r²SCAN predicts that NdMnSi [P4/nmm, tetragonal] has a shear modulus of 53 GPa and a Young's modulus of 129 GPa. r²SCAN+rVV10 gives Ba4SnS5 [I4/m] a shear modulus of 25 GPa and a Young's modulus of 65 GPa. r²SCAN+U predicts that Sr$_{7}$Mn$_{4}$O$_{13}$ [P2$_{1}$/c, monoclinic] has a shear modulus of 54 GPa and a Young's modulus of 135 GPa. r²SCAN+U gives Fe$_{17}$O$_{18}$ [P$\bar{1}$, triclinic] a shear modulus of 64 GPa and a Young's modulus of 171 GPa. r²SCAN+rVV10 gives BiRuTe [P21/c] a shear modulus of 71 GPa and a Young's modulus of 176 GPa. r²SCAN gives ordered AlSb$_{0.5}$P$_{0.5}$ [I$\bar{4}$2d, tetragonal] a shear modulus of 41 GPa and a Young's modulus of 103 GPa. r²SCAN+rVV10 gives Ca4PdO6 [R-3c] a shear modulus of 64 GPa and a Young's modulus of 163 GPa. r²SCAN+rVV10 gives Cu$_{6}$Zn$_{3}$As$_{4}$S$_{12}$ [P1, triclinic] a shear modulus of 31 GPa and a Young's modulus of 82 GPa.